Computed values

Y6N5 (C2/m) by DFT (r2SCAN) → average QTAIM atomic volume of Y 14.7 Å^3, average QTAIM atomic volume of N 16.6 Å^3
AlIn2Zr (I-4m2, no. 119) by DFT (r2SCAN) → density of states at the Fermi level 0.33 per eV per atom